Relaxed structures from a DFT study of Si on In's site at the P core of the Lomer edge dislocation in InP (F-43m)

They can include metastable forms and reference structures, such as a clean host or a free molecule. Learned potentials proposed many of the starting structures, and made any amorphous part.

The defect in the dipole's cell (In279P280Si, charge +1), relaxed in r2SCAN:
560
Lattice="20.6708 -20.9767 -2.0937 20.6722 20.9767 2.0832 0 0 16.707" pbc="T T T"
In 20.704 -18.766 -0.006
P 22.86 -17.263 -0.007
P 18.73 -17.212 -0.006
In 21.262 -12.774 -0.006
In 25.393 -12.804 -0.007
In 17.21 -12.646 -0.004
In 13.137 -12.447 -0.003
P 23.346 -11.261 -0.006
P 27.552 -11.348 -0.007
P 19.284 -11.201 -0.004
P 11.029 -11.091 -0.003
P 15.235 -11.095 -0.004
In 8.956 -6.915 -0.002
In 13.102 -6.908 -0.001
In 17.191 -6.825 -0.002
In 21.2 -6.736 -0.004
In 25.355 -6.734 -0.006
In 29.58 -6.651 -0.007
In 33.801 -6.652 -0.008
P 11.026 -5.534 -0.002
P 6.932 -5.441 -0.002
P 15.118 -5.421 0
P 19.128 -5.217 -0.002
P 23.236 -5.219 -0.004
P 27.414 -5.172 -0.006
P 35.97 -5.179 -0.009
P 31.692 -5.059 -0.007
In 9.643 -1.242 -0.003
In 12.384 -1.229 -0.003
In 5.722 -0.857 -0.002
In 1.568 -0.773 -0.001
In 16.324 -0.822 -0.01
In 20.476 -0.752 -0.009
In 24.683 -0.727 -0.009
In 34.426 -0.653 -0.009
In 38.702 -0.739 -0.01
In 28.961 -0.642 -0.01
P 20.231 -20.211 2.083
In 23.123 -15.786 2.082
In 19.004 -15.744 2.083
P 21.111 -14.251 2.083
P 25.279 -14.313 2.082
P 17.119 -14.081 2.084
In 19.297 -9.753 2.084
In 23.362 -9.759 2.082
In 27.546 -9.798 2.081
In 11.03 -9.686 2.086
In 15.223 -9.691 2.085
P 8.927 -8.322 2.086
P 13.128 -8.318 2.085
P 25.45 -8.254 2.081
P 17.275 -8.249 2.084
P 21.314 -8.216 2.083
P 29.62 -8.206 2.081
In 11.023 -4.13 2.089
In 7.057 -4.033 2.095
In 14.989 -3.997 2.086
In 18.898 -3.75 2.084
In 23.014 -3.731 2.083
In 27.26 -3.659 2.082
In 36.132 -3.673 2.086
In 31.695 -3.508 2.082
P 9.065 -2.59 2.091
P 12.97 -2.574 2.087
P 5.255 -2.289 2.089
P 16.796 -2.25 2.084
P 20.882 -2.202 2.083
P 25.044 -2.196 2.082
P 38.341 -2.211 2.081
P 29.36 -2.109 2.082
P 34.03 -2.122 2.083
In 8.499 2 2.085
In 13.53 2.008 2.084
In 4.21 2.176 2.087
In 17.832 2.197 2.083
In 22.009 2.225 2.083
In 26.096 2.26 2.082
In 37.286 2.25 2.078
In 29.919 2.758 2.08
In 33.472 2.754 2.079
P 11.017 3.206 2.085
P 6.458 3.607 2.086
P 15.579 3.613 2.084
P 19.857 3.738 2.083
P 23.978 3.785 2.082
P 27.811 4.072 2.081
P 35.577 4.069 2.079
P 31.696 4.47 2.08
In 8.938 8.008 2.086
In 13.091 8.008 2.085
In 17.308 8.175 2.084
In 21.452 8.203 2.083
In 25.517 8.333 2.082
In 29.595 8.533 2.081
P 11.017 9.606 2.086
P 15.154 9.628 2.085
P 19.365 9.708 2.084
P 23.434 9.766 2.082
P 27.491 9.878 2.082
In 25.527 14.141 2.082
In 17.356 14.241 2.084
In 21.514 14.238 2.083
P 19.476 15.748 2.084
P 23.59 15.743 2.083
In 20.703 -18.763 4.171
P 22.86 -17.261 4.171
P 18.729 -17.21 4.172
In 21.262 -12.774 4.171
In 25.394 -12.805 4.17
In 17.209 -12.646 4.172
In 13.136 -12.446 4.173
P 23.347 -11.262 4.17
P 27.553 -11.348 4.169
P 19.284 -11.201 4.172
P 11.027 -11.092 4.174
P 15.235 -11.096 4.173
In 8.949 -6.921 4.178
In 13.098 -6.911 4.174
In 17.19 -6.826 4.172
In 21.2 -6.737 4.17
In 25.357 -6.734 4.17
In 29.584 -6.652 4.169
In 33.81 -6.656 4.171
P 6.916 -5.458 4.185
P 11.02 -5.54 4.176
P 15.115 -5.424 4.171
P 19.127 -5.219 4.169
P 23.237 -5.22 4.169
P 27.416 -5.174 4.169
P 35.986 -5.195 4.177
P 31.698 -5.062 4.169
In 9.649 -1.231 4.174
In 12.389 -1.224 4.175
In 5.723 -0.851 4.175
In 1.569 -0.768 4.175
In 16.327 -0.822 4.178
In 20.477 -0.751 4.175
In 24.684 -0.727 4.173
In 38.703 -0.735 4.167
In 28.961 -0.641 4.172
In 34.424 -0.648 4.169
P 7.933 0.611 4.175
P 14.104 0.622 4.173
P 3.753 0.732 4.176
P 18.301 0.771 4.184
P 22.485 0.788 4.177
P 26.687 0.847 4.179
P 36.689 0.828 4.167
P 30.575 1.377 4.169
P 32.809 1.374 4.17
In 11.014 4.801 4.173
In 6.65 5.1 4.175
In 15.38 5.103 4.171
In 19.587 5.205 4.177
In 23.706 5.245 4.178
In 27.704 5.51 4.165
In 35.694 5.506 4.168
In 31.7 5.825 4.169
P 8.917 6.442 4.174
P 13.117 6.442 4.173
P 17.426 6.665 4.169
P 21.599 6.743 4.209
P 25.601 6.894 4.165
P 29.595 7.137 4.168
P 33.802 7.136 4.168
In 11.018 11.168 4.174
In 15.16 11.179 4.171
In 19.348 11.221 4.163
In 23.418 11.223 4.162
In 27.505 11.286 4.167
P 17.261 12.715 4.173
P 25.443 12.715 4.171
P 13.091 12.769 4.174
P 21.4 12.753 4.17
In 19.7 17.234 4.173
In 23.82 17.206 4.173
P 21.835 18.748 4.173
In 25.523 8.333 6.243
P 20.231 -20.21 6.26
In 23.124 -15.785 6.26
In 19.002 -15.742 6.26
P 21.111 -14.25 6.26
P 25.281 -14.312 6.259
P 17.117 -14.08 6.261
In 19.296 -9.753 6.26
In 23.364 -9.759 6.259
In 27.551 -9.798 6.258
In 11.023 -9.69 6.264
In 15.219 -9.691 6.261
P 8.916 -8.33 6.266
P 13.122 -8.32 6.262
P 25.454 -8.255 6.258
P 17.272 -8.249 6.26
P 21.314 -8.216 6.259
P 29.629 -8.208 6.257
In 11.022 -4.129 6.263
In 7.06 -4.026 6.264
In 14.983 -4.008 6.26
In 18.897 -3.759 6.259
In 23.016 -3.737 6.259
In 27.264 -3.663 6.258
In 36.132 -3.669 6.258
In 31.7 -3.511 6.257
P 9.067 -2.585 6.262
P 12.97 -2.576 6.263
P 5.256 -2.285 6.264
P 16.791 -2.267 6.259
P 20.882 -2.213 6.258
P 25.047 -2.204 6.257
P 38.342 -2.209 6.256
P 29.365 -2.115 6.257
P 34.03 -2.121 6.257
In 8.5 2.003 6.263
In 13.535 2.008 6.261
In 4.211 2.179 6.264
In 17.849 2.216 6.278
In 22.012 2.227 6.269
In 26.087 2.273 6.272
In 37.285 2.252 6.256
In 29.915 2.758 6.257
In 33.468 2.76 6.258
P 11.021 3.208 6.263
P 6.459 3.609 6.264
P 15.586 3.614 6.261
P 19.878 3.773 6.296
P 23.959 3.813 6.291
P 27.808 4.076 6.255
P 35.575 4.071 6.257
P 31.689 4.473 6.259
In 8.94 8.008 6.262
In 13.092 8.007 6.26
In 17.301 8.171 6.251
In 21.442 8.235 6.302
In 29.594 8.531 6.254
P 11.02 9.606 6.262
P 15.154 9.627 6.26
P 19.353 9.711 6.254
P 23.44 9.767 6.252
P 27.491 9.88 6.255
In 25.511 14.115 6.276
In 17.375 14.216 6.275
In 21.516 14.236 6.255
P 19.479 15.744 6.265
P 23.591 15.739 6.264
In 20.703 -18.763 8.349
P 22.86 -17.261 8.348
P 18.729 -17.21 8.349
In 21.261 -12.773 8.348
In 25.4 -12.804 8.347
In 17.203 -12.644 8.349
P 23.349 -11.262 8.347
P 27.564 -11.349 8.346
P 19.28 -11.201 8.349
P 15.223 -11.097 8.349
In 13.097 -6.912 8.35
In 17.189 -6.828 8.349
In 21.2 -6.739 8.348
In 25.359 -6.736 8.346
In 29.587 -6.654 8.345
In 33.811 -6.657 8.345
P 15.114 -5.427 8.349
P 19.127 -5.222 8.347
P 23.238 -5.223 8.347
P 27.419 -5.176 8.345
P 35.983 -5.189 8.345
P 31.7 -5.064 8.345
In 16.317 -0.838 8.347
In 20.475 -0.766 8.348
In 24.688 -0.738 8.347
In 38.703 -0.735 8.344
In 28.971 -0.648 8.345
In 34.425 -0.648 8.345
P 14.103 0.619 8.35
P 18.293 0.746 8.348
P 22.486 0.769 8.346
P 26.696 0.834 8.345
P 36.689 0.828 8.344
P 30.576 1.377 8.346
P 32.809 1.375 8.346
In 15.378 5.095 8.349
In 27.704 5.504 8.344
In 35.69 5.508 8.346
In 31.693 5.83 8.347
P 13.125 6.443 8.35
P 17.427 6.663 8.34
P 25.603 6.903 8.336
P 29.585 7.141 8.346
P 33.797 7.138 8.345
In 23.38 11.181 8.348
In 27.496 11.277 8.346
In 19.703 17.239 8.348
In 23.819 17.213 8.347
P 21.836 18.754 8.348
In 13.119 -12.444 8.35
P 10.999 -11.099 8.35
In 8.952 -6.919 8.351
P 11.021 -5.538 8.351
P 6.925 -5.448 8.351
In 9.647 -1.233 8.35
In 12.387 -1.227 8.35
In 5.723 -0.85 8.352
In 1.569 -0.766 8.353
P 7.933 0.612 8.352
P 3.753 0.733 8.353
In 11.018 4.802 8.351
In 6.653 5.102 8.352
In 19.591 5.234 8.398
In 23.705 5.275 8.397
P 8.921 6.443 8.351
In 11.03 11.166 8.351
In 15.18 11.169 8.352
In 19.403 11.177 8.351
P 17.302 12.675 8.372
P 25.412 12.676 8.37
P 13.108 12.762 8.353
P 21.406 12.756 8.354
P 21.581 6.882 8.551
P 20.231 -20.211 10.437
In 23.123 -15.785 10.436
In 19.002 -15.743 10.437
P 25.281 -14.313 10.435
P 21.111 -14.25 10.436
P 17.117 -14.08 10.438
In 19.296 -9.753 10.437
In 23.364 -9.759 10.435
In 27.552 -9.798 10.434
In 11.023 -9.691 10.437
In 15.219 -9.691 10.437
P 8.915 -8.33 10.436
P 13.121 -8.321 10.437
P 17.272 -8.25 10.437
P 25.454 -8.256 10.435
P 21.314 -8.217 10.436
P 29.629 -8.209 10.434
In 11.022 -4.129 10.439
In 7.06 -4.026 10.439
In 14.982 -4.009 10.438
In 18.895 -3.761 10.437
In 23.016 -3.739 10.435
In 27.265 -3.665 10.434
In 36.132 -3.669 10.431
In 31.701 -3.512 10.433
P 9.067 -2.585 10.439
P 12.97 -2.576 10.439
P 5.255 -2.285 10.44
P 16.79 -2.268 10.437
P 20.882 -2.217 10.436
P 25.048 -2.207 10.435
P 38.342 -2.209 10.431
P 29.367 -2.116 10.434
P 34.03 -2.121 10.432
In 8.499 2.002 10.44
In 13.529 2.005 10.438
In 4.211 2.179 10.442
In 17.823 2.18 10.437
In 22.012 2.2 10.436
In 26.112 2.248 10.435
In 37.285 2.252 10.432
In 29.919 2.759 10.434
In 33.47 2.759 10.434
P 11.02 3.207 10.439
P 6.458 3.609 10.44
P 15.581 3.609 10.438
P 19.858 3.712 10.437
P 23.979 3.766 10.436
P 27.809 4.075 10.435
P 35.576 4.072 10.434
P 31.692 4.474 10.434
In 8.957 8.009 10.439
In 13.131 8.006 10.439
In 17.375 8.135 10.438
Si 21.479 8.221 10.436
In 25.471 8.299 10.435
In 29.553 8.532 10.435
P 11.048 9.603 10.439
P 15.225 9.615 10.438
P 19.579 9.56 10.438
P 23.264 9.631 10.436
P 27.429 9.871 10.435
In 25.521 14.133 10.435
In 17.372 14.23 10.438
In 21.52 14.247 10.436
P 19.481 15.75 10.437
P 23.594 15.747 10.436
P 21.581 6.882 12.321
In 20.703 -18.765 12.526
P 22.86 -17.262 12.524
P 18.729 -17.211 12.525
In 21.262 -12.773 12.525
In 25.394 -12.804 12.524
In 17.209 -12.645 12.526
In 13.136 -12.445 12.528
P 23.347 -11.261 12.524
P 27.553 -11.348 12.523
P 19.284 -11.2 12.526
P 11.027 -11.091 12.528
P 15.235 -11.094 12.527
In 8.949 -6.921 12.525
In 13.096 -6.913 12.525
In 17.189 -6.828 12.526
In 21.2 -6.739 12.525
In 25.357 -6.736 12.523
In 29.585 -6.653 12.522
In 33.81 -6.657 12.519
P 6.915 -5.459 12.518
P 11.019 -5.54 12.525
P 15.113 -5.427 12.527
P 19.126 -5.222 12.526
P 23.238 -5.223 12.525
P 27.418 -5.176 12.523
P 35.986 -5.195 12.512
P 31.699 -5.064 12.521
In 9.647 -1.233 12.528
In 12.386 -1.226 12.527
In 5.723 -0.851 12.529
In 1.568 -0.768 12.531
In 16.317 -0.839 12.528
In 20.474 -0.766 12.525
In 24.688 -0.738 12.524
In 38.703 -0.736 12.52
In 28.971 -0.649 12.523
In 34.424 -0.649 12.521
P 7.933 0.611 12.529
P 14.103 0.619 12.527
P 3.753 0.732 12.53
P 18.293 0.746 12.525
P 22.485 0.769 12.526
P 26.695 0.833 12.526
P 36.689 0.828 12.52
P 30.575 1.377 12.522
P 32.809 1.374 12.521
In 11.017 4.801 12.527
In 6.653 5.101 12.529
In 15.378 5.095 12.527
In 19.591 5.234 12.476
In 23.704 5.275 12.475
In 27.704 5.504 12.526
In 35.69 5.508 12.522
In 31.694 5.83 12.522
P 8.921 6.443 12.528
P 13.125 6.443 12.527
P 17.427 6.662 12.535
P 25.603 6.903 12.534
P 29.586 7.141 12.524
P 33.797 7.139 12.522
In 11.03 11.166 12.527
In 15.18 11.169 12.524
In 19.403 11.177 12.524
In 23.38 11.181 12.523
In 27.495 11.277 12.524
P 17.302 12.675 12.503
P 25.412 12.676 12.5
P 13.109 12.762 12.524
P 21.406 12.756 12.519
In 19.703 17.239 12.525
In 23.819 17.213 12.525
P 21.835 18.754 12.525
P 20.231 -20.215 14.613
In 23.123 -15.786 14.613
In 19.003 -15.744 14.613
P 21.111 -14.25 14.613
P 25.279 -14.313 14.612
P 17.119 -14.081 14.614
In 19.296 -9.752 14.615
In 23.362 -9.758 14.613
In 27.545 -9.798 14.612
In 11.031 -9.685 14.617
In 15.222 -9.689 14.615
P 8.927 -8.322 14.617
P 13.128 -8.316 14.617
P 25.45 -8.254 14.613
P 17.275 -8.247 14.616
P 21.314 -8.215 14.614
P 29.62 -8.206 14.612
In 11.021 -4.131 14.614
In 7.056 -4.033 14.607
In 14.982 -4.009 14.616
In 18.897 -3.759 14.614
In 23.015 -3.737 14.613
In 27.263 -3.663 14.611
In 36.132 -3.674 14.603
In 31.699 -3.511 14.61
P 9.063 -2.591 14.611
P 12.969 -2.577 14.615
P 5.254 -2.289 14.615
P 16.79 -2.268 14.616
P 20.881 -2.213 14.615
P 25.046 -2.204 14.614
P 38.341 -2.212 14.607
P 29.364 -2.115 14.612
P 34.03 -2.123 14.607
In 8.5 2.001 14.618
In 13.533 2.007 14.615
In 4.211 2.177 14.619
In 17.848 2.216 14.596
In 22.011 2.227 14.603
In 26.087 2.273 14.6
In 37.285 2.251 14.609
In 29.916 2.757 14.612
In 33.469 2.758 14.61
P 11.02 3.207 14.615
P 6.459 3.608 14.617
P 15.585 3.613 14.615
P 19.878 3.772 14.578
P 23.959 3.813 14.581
P 27.809 4.076 14.614
P 35.576 4.071 14.609
P 31.69 4.472 14.609
In 8.94 8.008 14.617
In 13.091 8.007 14.617
In 17.301 8.171 14.624
In 21.442 8.235 14.57
In 25.523 8.333 14.627
In 29.594 8.532 14.615
P 11.02 9.606 14.616
P 15.154 9.627 14.616
P 19.353 9.711 14.621
P 23.439 9.767 14.619
P 27.491 9.88 14.616
In 25.51 14.115 14.594
In 17.375 14.216 14.6
In 21.516 14.236 14.618
P 19.479 15.744 14.609
P 23.59 15.739 14.608
P 7.933 0.607 16.705
P 14.099 0.619 16.703
P 3.753 0.728 16.706
P 18.299 0.77 16.69
P 22.484 0.788 16.695
P 26.687 0.847 16.692
P 36.69 0.826 16.697
P 30.576 1.376 16.699
P 32.81 1.371 16.698
In 11.014 4.801 16.704
In 6.65 5.101 16.705
In 15.38 5.103 16.704
In 19.587 5.205 16.696
In 23.706 5.245 16.694
In 27.704 5.51 16.704
In 35.693 5.506 16.698
In 31.7 5.825 16.699
P 8.917 6.442 16.705
P 13.117 6.442 16.704
P 17.426 6.665 16.706
P 21.599 6.743 16.663
P 25.601 6.894 16.705
P 29.595 7.137 16.701
P 33.802 7.137 16.698
In 11.018 11.168 16.705
In 15.16 11.179 16.705
In 19.349 11.221 16.712
In 23.418 11.223 16.709
In 27.505 11.286 16.704
P 17.261 12.715 16.702
P 25.443 12.715 16.699
P 13.091 12.77 16.704
P 21.4 12.753 16.702
In 19.7 17.234 16.701
In 23.819 17.205 16.699
P 21.835 18.748 16.699
